Calculated properties

r2SCAN predicts that a configurationally random alloy of Mo₁.₅Ta₀.₅B (I4/mcm) (remark: The cell didn't keep the structure that is given, since the atoms of one kind of site moved 0.20 Å together, so its values are those of a distorted form) has a heat of mixing of -23.9 meV per atom, an interaction parameter Ω of -0.191 eV per shared site, a ρ_calc of 10.86 g/cm^3 and an excess volume relative to Vegard's law of 0.1 %.
r2SCAN+rVV10 gives a configurationally random alloy of Nb₀.₇₅Ta₀.₂₅S₂ (P6₃/mmc) a heat of mixing of -2.4 meV per atom, an interaction parameter Ω of -0.038 eV per shared site, a net spin magnetic moment per atom of 0.00 μ_B/atom, a ρ_calc of 5.07 g/cm^3 and an excess volume relative to Vegard's law of 0.0 %.
r2SCAN gives a configurationally random alloy of Mo₂.₅Ta₂.₅Si₃ (I4/mcm) a heat of mixing of -13.7 meV per atom, an interaction parameter Ω of -0.088 eV per shared site, a ρ_calc of 10.75 g/cm^3 and an excess volume relative to Vegard's law of 0.0 %.
r2SCAN gives a random alloy of Hf0.75Mn0.25B2 (P6/mmm) a heat of mixing of 64.9 meV per atom, an interaction parameter Ω of 1.039 eV per shared site, a ρ_calc of 9.75 g/cm^3 and an excess volume relative to Vegard's law of 2.6 %.
r2SCAN+U gives a random alloy of GdTi0.5Sc0.5O3 (Pnma) a heat of mixing of 4.6 meV per atom, an interaction parameter Ω of 0.093 eV per shared site, a net spin magnetic moment per atom of 1.30 μ_B/atom, a ρ_calc of 6.86 g/cm^3 and an excess volume relative to Vegard's law of 0.0 %.
r2SCAN predicts that a configurationally random alloy of Sc₀.₂₃₃Ti₀.₇₆₇N (Fm3̄m) (remark: Its Ti was calculated without spin, though such an ion may have a moment. In our three tests the state with spin was the lower, so these values may be a wrong state's) has a heat of mixing of 11.7 meV per atom, an interaction parameter Ω of 0.131 eV per shared site, a ρ_calc of 5.15 g/cm^3 and an excess volume relative to Vegard's law of -0.4 %.
r2SCAN+rVV10 predicts that a configurationally random alloy of HfS₁.₈₇₂O₀.₁₂₈ (P3̄m1) has a heat of mixing of 8.2 meV per atom, an interaction parameter Ω of 0.204 eV per shared site, a ρ_calc of 6.03 g/cm^3 and an excess volume relative to Vegard's law of 1.6 %.
r2SCAN+rVV10 predicts that a configurationally random alloy of Mg₀.₇₅₆Zn₀.₂₄₄Te (F4̄3m) has a heat of mixing of 11.7 meV per atom, an interaction parameter Ω of 0.127 eV per shared site, a ρ_calc of 4.20 g/cm^3 and an excess volume relative to Vegard's law of -0.1 %.
r2SCAN predicts that a random alloy of Ba0.892Sr0.108O (Fm-3m) has a heat of mixing of 8.9 meV per atom, an interaction parameter Ω of 0.184 eV per shared site, a ρ_calc of 5.89 g/cm^3 and an excess volume relative to Vegard's law of 0.1 %.
r2SCAN+rVV10 gives a configurationally random alloy of SnS₀.₆₂₅Se₀.₃₇₅ (Pnma) a heat of mixing of 3.9 meV per atom, an interaction parameter Ω of 0.034 eV per shared site, a ρ_calc of 5.45 g/cm^3 and an excess volume relative to Vegard's law of 0.4 %.
r2SCAN+rVV10 predicts that a configurationally random alloy of Ti₀.₂₅₆Zr₀.₇₄₄S₂ (P3̄m1) has a heat of mixing of 14.7 meV per atom, an interaction parameter Ω of 0.232 eV per shared site, a ρ_calc of 3.64 g/cm^3 and an excess volume relative to Vegard's law of 0.3 %.
r2SCAN gives a configurationally random alloy of Hf₀.₈₇₅Nb₀.₁₂₅O₂ (P2₁/c) a heat of mixing of 10.0 meV per atom, an interaction parameter Ω of 0.273 eV per shared site, a net spin magnetic moment per atom of 0.00 μ_B/atom, a ρ_calc of 9.63 g/cm^3 and an excess volume relative to Vegard's law of 0.3 %.